Relaxed structures from a DFT study of P on As's site at the perfect screw dislocation in GaAs (F-43m)

They can include metastable forms and reference structures, such as a clean host or a free molecule. Learned potentials proposed many of the starting structures, and made any amorphous part.

The defect in the dipole's cell (As287Ga288P, charge +2), relaxed in r2SCAN:
576
Lattice="21.2493 -19.6576 2.0034 20.655 19.6576 -2.0062 0 0 16.0337" pbc="T T T"
Ga 30.108 10.232 -0.975
As 27.776 9.466 -0.761
Ga 13.835 6.889 -0.677
As 13.841 9.343 -0.748
As 25.468 6.181 -0.57
Ga 16.152 10.182 -0.603
Ga 23.123 10.258 -0.575
As 16.149 12.639 -0.568
Ga 25.429 13.558 -0.6
As 18.508 6.123 -0.509
Ga 20.819 6.962 -0.492
As 20.809 9.419 -0.536
As 23.113 12.718 -0.513
Ga 18.46 13.473 -0.479
Ga 18.537 3.67 -0.361
As 18.439 15.928 -0.327
Ga 20.736 16.783 -0.302
Ga 40.715 0.4 0.015
As 20.652 19.233 -0.037
Ga 5.786 0.484 0.108
Ga 30.013 0.559 0.299
As 25.704 -3.652 0.389
Ga 14.118 -2.955 0.386
As 5.686 2.924 0.386
Ga 35.977 3.604 0.428
Ga 28.019 -2.809 0.476
As 33.682 2.71 0.592
Ga 8 3.698 0.621
As 11.85 -3.881 0.694
As 8.007 6.165 0.736
As 30.405 -6.944 0.84
Ga 11.81 -6.298 0.774
Ga 31.291 6.954 0.903
As 10.334 9.402 0.984
As 31.292 9.412 0.981
As 9.458 -6.969 1.117
Ga 10.327 6.941 1.065
Ga 32.713 -6.146 1.201
As 28.943 6.254 1.212
Ga 12.665 10.173 1.21
As 32.701 -3.663 1.294
As 12.722 2.785 1.331
Ga 28.958 3.833 1.291
Ga 26.616 10.279 1.286
As 15.014 6.09 1.372
Ga 24.303 6.996 1.443
As 17.321 9.38 1.419
As 24.296 9.454 1.413
As 26.614 12.742 1.358
Ga 14.98 13.447 1.427
Ga 7.039 -2.767 1.522
Ga 15.026 3.632 1.521
As 21.991 6.155 1.519
Ga 17.327 6.922 1.472
Ga 19.634 10.215 1.469
As 19.623 12.671 1.52
Ga 21.932 13.513 1.514
As 4.738 -3.638 1.58
Ga 35.035 -2.927 1.585
As 26.668 2.907 1.575
As 10.708 -0.567 1.662
As 19.71 2.851 1.679
Ga 22.013 3.698 1.664
As 21.898 15.968 1.676
As 34.894 -0.484 1.891
Ga 12.941 0.37 1.92
Ga 26.616 0.438 1.899
As 17.502 -0.451 2.026
As 24.347 -0.394 1.982
Ga 2.275 0.438 1.998
Ga 19.794 0.403 1.972
Ga 37.218 0.37 2.004
As 6.954 -0.33 2.092
As 20.004 -16.808 2.295
Ga 22.305 -15.954 2.307
As 22.199 -3.688 2.291
Ga 17.568 -2.905 2.28
Ga 24.5 -2.836 2.329
As 22.283 -13.499 2.45
As 19.923 -6.987 2.448
As 15.267 -3.75 2.407
As 37.168 2.811 2.387
Ga 4.531 3.731 2.406
Ga 17.624 -12.748 2.495
Ga 24.593 -12.661 2.521
As 17.62 -10.287 2.549
Ga 19.932 -9.446 2.499
Ga 15.278 -6.206 2.545
Ga 22.232 -6.145 2.452
As 15.31 -13.588 2.594
As 24.593 -10.201 2.552
As 26.912 -6.901 2.609
As 29.27 -3.625 2.612
Ga 10.609 -2.913 2.614
Ga 26.906 -9.358 2.684
As 9.172 3.015 2.723
Ga 32.485 3.628 2.734
Ga 12.967 -9.477 2.762
As 12.968 -7.027 2.775
Ga 29.243 -6.095 2.788
As 32.48 6.096 2.832
Ga 30.037 0.606 2.905
Ga 30.113 10.248 3.037
Ga 9.071 0.61 3.067
As 11.52 6.109 3.136
As 33.919 -7.034 3.198
Ga 8.288 -6.1 3.185
As 30.134 3.01 3.249
Ga 11.52 3.642 3.232
Ga 13.837 6.916 3.335
Ga 27.784 7.01 3.271
As 13.83 9.377 3.265
As 27.783 9.466 3.264
As 8.311 -3.628 3.36
Ga 31.569 -2.914 3.36
As 25.469 6.188 3.441
Ga 16.149 10.188 3.409
Ga 23.119 10.251 3.433
As 16.143 12.644 3.446
Ga 25.424 13.549 3.401
As 18.501 6.113 3.499
Ga 20.813 6.955 3.514
As 20.806 9.412 3.471
As 23.111 12.709 3.493
Ga 18.454 13.481 3.532
As 36.221 -3.757 3.57
Ga 3.542 -2.833 3.642
As 16.215 2.81 3.584
Ga 18.524 3.656 3.649
Ga 25.492 3.732 3.563
Ga 38.521 -2.908 3.694
As 23.188 2.889 3.685
As 18.425 15.937 3.685
Ga 20.725 16.789 3.713
As 38.455 -0.456 3.948
As 27.918 -0.333 3.878
As 3.381 -0.393 3.987
As 20.963 -0.421 3.999
Ga 16.26 0.371 3.97
Ga 23.24 0.439 3.97
Ga 33.902 0.368 4.049
Ga 40.745 0.4 3.998
As 20.635 19.239 3.994
As 13.933 -0.48 4.071
Ga 5.649 0.441 4.07
As 23.478 -16.77 4.289
Ga 18.822 -16.001 4.329
As 18.738 -3.725 4.297
Ga 21.037 -2.873 4.268
As 31.67 -0.569 4.314
Ga 18.761 -6.182 4.447
As 25.695 -3.635 4.393
Ga 14.074 -2.927 4.393
As 5.706 2.91 4.395
As 18.801 -13.543 4.48
As 25.76 -13.471 4.532
Ga 21.112 -12.699 4.462
As 21.106 -10.239 4.505
Ga 23.42 -9.399 4.541
As 16.453 -7.021 4.534
As 23.413 -6.938 4.48
Ga 27.998 -2.768 4.452
Ga 35.986 3.631 4.454
Ga 14.146 -12.765 4.643
Ga 16.457 -9.478 4.57
Ga 25.727 -6.097 4.57
As 33.684 2.781 4.641
Ga 28.073 -12.651 4.702
As 14.146 -10.312 4.715
As 28.075 -10.198 4.709
As 11.741 -3.661 4.681
Ga 7.994 3.835 4.681
Ga 11.758 -6.147 4.775
As 7.985 6.258 4.759
Ga 30.401 -9.422 4.938
As 30.412 -6.967 4.853
Ga 31.287 6.936 4.902
As 10.337 9.414 4.994
As 31.289 9.398 4.982
As 9.449 -6.945 5.134
Ga 10.331 6.956 5.072
Ga 32.764 -6.299 5.199
As 28.964 6.162 5.233
As 32.807 -3.885 5.279
Ga 28.963 3.696 5.349
Ga 12.664 10.182 5.252
Ga 26.604 10.289 5.292
As 12.716 2.735 5.369
As 15.009 6.072 5.377
As 17.32 9.375 5.426
As 24.291 9.449 5.422
As 26.598 12.742 5.369
Ga 7.058 -2.809 5.497
Ga 15.022 3.607 5.537
As 21.985 6.156 5.526
Ga 17.323 6.915 5.481
Ga 24.297 6.991 5.453
Ga 19.635 10.213 5.476
As 19.628 12.672 5.525
Ga 14.98 13.444 5.45
Ga 21.939 13.517 5.52
As 4.743 -3.654 5.58
Ga 35.076 -2.958 5.591
As 26.646 2.923 5.584
Ga 9.034 0.557 5.673
As 19.709 2.851 5.683
Ga 22.012 3.701 5.668
As 21.909 15.975 5.678
As 35.14 -0.508 5.933
Ga 19.778 0.4 5.949
Ga 26.749 0.482 5.863
As 17.497 -0.46 5.972
As 6.826 -0.388 6.022
As 24.443 -0.378 5.987
Ga 2.273 0.439 6.046
Ga 37.38 0.374 6.016
Ga 12.844 0.329 6.136
As 20.007 -16.809 6.298
Ga 22.307 -15.96 6.311
As 22.212 -3.678 6.307
Ga 17.558 -2.91 6.274
Ga 24.515 -2.823 6.346
As 15.26 -3.76 6.388
As 37.197 2.809 6.39
Ga 4.528 3.731 6.389
As 22.287 -13.503 6.456
Ga 17.63 -12.735 6.507
Ga 24.597 -12.662 6.53
Ga 19.937 -9.438 6.511
As 19.929 -6.979 6.462
Ga 15.275 -6.216 6.539
Ga 22.24 -6.137 6.464
As 15.318 -13.569 6.614
As 17.625 -10.276 6.563
As 24.59 -10.205 6.56
As 26.902 -6.924 6.611
As 29.227 -3.65 6.589
Ga 12.961 -9.484 6.735
Ga 26.907 -9.383 6.686
As 12.958 -7.028 6.723
As 9.166 2.871 6.655
Ga 29.222 -6.109 6.785
Ga 10.606 -3.014 6.827
Ga 32.438 3.641 6.781
As 32.462 6.104 6.85
As 31.655 -0.594 6.907
Ga 30.109 10.23 7.043
As 10.689 -0.588 7.085
As 11.504 6.103 7.139
Ga 8.267 -6.108 7.206
Ga 31.567 -3.018 7.165
Ga 11.474 3.64 7.207
Ga 27.776 7.019 7.245
As 33.913 -7.024 7.268
As 30.129 2.87 7.333
Ga 13.835 6.888 7.341
As 13.841 9.342 7.27
As 27.776 9.466 7.256
As 8.268 -3.649 7.4
As 25.468 6.181 7.447
Ga 16.152 10.18 7.419
Ga 23.123 10.258 7.442
Ga 25.429 13.558 7.417
As 18.508 6.123 7.508
Ga 20.819 6.962 7.525
As 20.809 9.419 7.481
As 16.15 12.638 7.458
As 23.113 12.718 7.504
Ga 18.46 13.473 7.539
As 36.215 -3.761 7.607
Ga 3.557 -2.825 7.644
As 16.239 2.816 7.6
Ga 25.486 3.725 7.599
Ga 38.513 -2.911 7.717
As 23.179 2.889 7.692
Ga 18.537 3.669 7.656
As 18.438 15.928 7.691
Ga 20.735 16.783 7.717
Ga 33.807 0.326 7.864
Ga 23.232 0.437 7.945
As 38.45 -0.463 8.019
As 3.48 -0.38 8.004
As 20.936 -0.417 7.992
As 27.792 -0.387 7.965
Ga 16.423 0.379 7.973
Ga 40.729 0.4 8.04
As 20.652 19.233 7.992
As 14.183 -0.504 8.058
Ga 5.784 0.484 8.126
As 23.472 -16.767 8.302
Ga 18.837 -15.99 8.338
As 18.723 -3.718 8.303
Ga 21.024 -2.869 8.272
Ga 30.002 0.556 8.314
As 25.704 -3.652 8.406
Ga 14.118 -2.955 8.403
As 5.685 2.925 8.403
Ga 35.982 3.606 8.448
As 18.81 -13.537 8.487
As 25.764 -13.469 8.544
Ga 21.118 -12.696 8.468
As 21.11 -10.239 8.513
As 16.44 -7.013 8.544
As 23.414 -6.943 8.49
Ga 18.751 -6.177 8.455
Ga 28.019 -2.809 8.493
Ga 16.447 -9.473 8.58
Ga 23.421 -9.401 8.55
Ga 25.727 -6.108 8.578
As 33.676 2.731 8.618
Ga 8 3.699 8.638
Ga 14.133 -12.749 8.655
Ga 28.07 -12.628 8.746
As 14.126 -10.285 8.724
As 28.077 -10.178 8.734
As 11.849 -3.881 8.711
Ga 11.81 -6.298 8.791
As 8.007 6.166 8.753
As 30.405 -6.943 8.856
Ga 31.292 6.951 8.923
Ga 30.409 -9.408 8.95
As 10.335 9.404 9.001
As 31.293 9.409 8.999
As 9.458 -6.97 9.134
Ga 10.327 6.942 9.082
Ga 32.714 -6.146 9.217
As 28.944 6.254 9.229
Ga 12.665 10.175 9.227
As 32.702 -3.662 9.311
As 12.722 2.785 9.348
Ga 28.958 3.832 9.308
Ga 26.616 10.279 9.303
As 15.014 6.09 9.389
As 17.322 9.378 9.438
As 24.296 9.454 9.43
As 26.615 12.742 9.374
Ga 7.039 -2.767 9.54
Ga 15.025 3.632 9.538
As 21.991 6.155 9.536
Ga 17.328 6.921 9.49
Ga 24.303 6.996 9.46
Ga 19.634 10.214 9.486
As 19.624 12.671 9.538
Ga 14.977 13.458 9.451
Ga 21.933 13.512 9.531
As 4.738 -3.638 9.597
Ga 35.035 -2.926 9.603
As 26.669 2.907 9.592
As 10.708 -0.567 9.679
As 19.71 2.851 9.696
Ga 22.013 3.698 9.682
As 21.898 15.967 9.694
As 34.893 -0.484 9.935
Ga 12.941 0.369 9.937
Ga 26.616 0.438 9.919
As 17.502 -0.452 10.043
As 24.347 -0.394 10.001
Ga 2.275 0.438 10.02
Ga 19.795 0.402 9.99
Ga 37.217 0.37 10.021
As 6.954 -0.33 10.11
As 20.007 -16.807 10.312
Ga 22.308 -15.952 10.325
As 22.199 -3.688 10.308
Ga 17.568 -2.905 10.297
Ga 24.501 -2.836 10.347
As 15.267 -3.75 10.424
As 37.169 2.812 10.406
Ga 4.531 3.733 10.424
As 22.285 -13.497 10.467
Ga 17.625 -12.745 10.512
Ga 24.595 -12.659 10.538
Ga 19.933 -9.445 10.516
As 19.923 -6.986 10.465
Ga 22.233 -6.144 10.469
As 15.311 -13.586 10.611
As 17.62 -10.285 10.566
As 24.595 -10.199 10.569
As 26.914 -6.899 10.626
Ga 15.278 -6.206 10.562
As 29.272 -3.622 10.629
Ga 10.609 -2.914 10.631
Ga 26.908 -9.357 10.701
As 9.172 3.016 10.739
Ga 12.967 -9.478 10.778
As 12.968 -7.027 10.792
Ga 29.245 -6.092 10.805
Ga 32.486 3.625 10.76
Ga 30.045 0.606 10.92
As 32.481 6.093 10.854
Ga 9.071 0.61 11.083
Ga 30.113 10.247 11.054
As 33.92 -7.031 11.215
Ga 8.288 -6.101 11.201
Ga 11.52 3.642 11.249
As 11.52 6.11 11.153
As 30.134 3.01 11.266
Ga 27.784 7.01 11.288
As 13.83 9.378 11.282
As 27.783 9.466 11.281
As 8.311 -3.628 11.376
Ga 31.572 -2.911 11.378
Ga 13.837 6.917 11.352
Ga 16.149 10.19 11.425
Ga 25.425 13.548 11.418
As 18.501 6.112 11.516
As 25.469 6.188 11.458
Ga 20.813 6.954 11.531
As 20.806 9.412 11.488
Ga 23.12 10.25 11.45
As 16.143 12.647 11.462
As 23.112 12.708 11.509
Ga 18.454 13.482 11.549
As 36.213 -3.741 11.599
As 16.215 2.81 11.601
Ga 25.493 3.732 11.581
Ga 38.517 -2.907 11.709
Ga 3.542 -2.834 11.659
As 23.188 2.889 11.703
Ga 18.525 3.655 11.666
As 18.423 15.938 11.701
Ga 20.723 16.788 11.729
As 27.925 -0.332 11.896
As 38.436 -0.458 11.975
As 3.383 -0.393 12.007
As 20.963 -0.421 12.016
Ga 16.26 0.371 11.987
Ga 23.241 0.439 11.989
Ga 40.73 0.399 12.023
As 20.632 19.238 12.011
As 13.932 -0.481 12.088
Ga 33.933 0.349 12.116
Ga 5.65 0.441 12.088
As 23.478 -16.77 12.307
Ga 18.823 -16 12.345
As 18.738 -3.725 12.314
Ga 21.037 -2.873 12.285
As 31.684 -0.567 12.333
As 25.697 -3.634 12.41
Ga 14.074 -2.927 12.41
As 5.707 2.91 12.413
As 18.802 -13.543 12.496
As 25.761 -13.47 12.549
Ga 21.112 -12.698 12.479
As 21.107 -10.239 12.522
As 23.414 -6.937 12.497
Ga 18.761 -6.181 12.465
Ga 28 -2.768 12.469
Ga 35.986 3.633 12.473
Ga 16.457 -9.478 12.587
Ga 23.42 -9.398 12.558
As 16.453 -7.021 12.551
Ga 25.728 -6.096 12.587
Ga 14.147 -12.764 12.66
Ga 28.075 -12.648 12.719
As 14.146 -10.312 12.732
As 28.078 -10.194 12.726
As 11.741 -3.662 12.697
As 33.688 2.772 12.666
Ga 7.994 3.836 12.698
Ga 11.758 -6.147 12.792
As 7.986 6.259 12.776
As 30.418 -6.958 12.87
Ga 31.287 6.936 12.921
Ga 30.405 -9.415 12.955
As 10.338 9.416 13.011
As 31.289 9.398 13
Ga 10.331 6.958 13.088
As 9.45 -6.946 13.151
Ga 32.773 -6.286 13.216
As 32.822 -3.868 13.296
As 28.965 6.161 13.25
Ga 12.664 10.185 13.268
Ga 26.604 10.289 13.309
As 12.716 2.735 13.386
Ga 28.965 3.695 13.367
As 15.009 6.072 13.393
As 17.321 9.375 13.441
As 24.291 9.449 13.439
As 26.598 12.742 13.386
Ga 7.059 -2.81 13.513
As 21.985 6.156 13.543
Ga 17.323 6.915 13.497
Ga 24.297 6.991 13.47
Ga 19.635 10.214 13.492
As 19.628 12.673 13.541
Ga 14.976 13.457 13.46
Ga 21.939 13.516 13.536
As 4.744 -3.654 13.596
Ga 35.078 -2.888 13.616
As 26.648 2.922 13.602
Ga 15.023 3.608 13.554
Ga 9.036 0.558 13.69
As 19.709 2.851 13.7
Ga 22.012 3.701 13.684
As 21.91 15.974 13.694
P 35.128 -0.505 13.943
Ga 26.753 0.481 13.882
As 17.497 -0.46 13.989
As 6.828 -0.388 14.039
As 24.446 -0.377 14.004
Ga 37.307 0.347 14.032
Ga 19.778 0.4 13.966
Ga 2.271 0.438 14.063
Ga 12.844 0.329 14.153
As 20.004 -16.811 14.316
Ga 22.305 -15.961 14.328
As 22.213 -3.678 14.324
Ga 17.558 -2.91 14.291
As 15.26 -3.76 14.404
Ga 24.516 -2.823 14.363
As 37.184 2.792 14.406
Ga 4.528 3.731 14.406
As 22.286 -13.504 14.473
Ga 17.63 -12.736 14.524
Ga 24.596 -12.662 14.547
Ga 19.937 -9.439 14.528
As 19.93 -6.979 14.479
Ga 22.24 -6.137 14.481
As 15.318 -13.568 14.632
As 17.625 -10.277 14.58
As 24.59 -10.206 14.576
As 26.902 -6.924 14.628
Ga 15.275 -6.215 14.556
As 29.228 -3.65 14.606
Ga 26.907 -9.383 14.703
As 12.958 -7.027 14.739
As 9.166 2.872 14.671
Ga 12.961 -9.483 14.752
Ga 29.222 -6.109 14.802
Ga 10.607 -3.014 14.843
Ga 32.444 3.64 14.8
As 31.663 -0.595 14.916
As 32.463 6.104 14.867
As 10.69 -0.588 15.102
Ga 8.267 -6.107 15.223
Ga 31.567 -3.019 15.18
Ga 11.475 3.641 15.224
As 11.505 6.103 15.155
As 33.913 -7.02 15.285
Ga 27.776 7.019 15.262
As 8.268 -3.649 15.416
As 30.133 2.871 15.351
As 36.211 -3.744 15.616
As 16.239 2.816 15.616
Ga 25.486 3.725 15.615
Ga 38.513 -2.909 15.736
Ga 3.558 -2.826 15.66
As 23.179 2.889 15.708
Ga 33.842 0.298 15.826
As 38.432 -0.462 16.025
As 3.482 -0.381 16.018
As 20.936 -0.417 16.008
As 27.801 -0.387 15.982
Ga 16.423 0.379 15.99
Ga 23.232 0.437 15.96
As 14.183 -0.503 16.075
As 23.471 -16.767 16.319
As 18.723 -3.718 16.319
Ga 21.024 -2.869 16.289
Ga 18.827 -16.003 16.354
As 18.804 -13.547 16.503
Ga 21.113 -12.702 16.485
As 21.108 -10.243 16.53
As 23.413 -6.945 16.507
Ga 18.751 -6.177 16.472
As 25.763 -13.47 16.56
Ga 16.447 -9.473 16.597
Ga 23.42 -9.403 16.567
As 16.44 -7.013 16.561
Ga 25.727 -6.109 16.594
Ga 14.133 -12.748 16.673
As 14.126 -10.285 16.741
Ga 28.07 -12.629 16.763
As 28.076 -10.179 16.751
Ga 30.409 -9.409 16.967
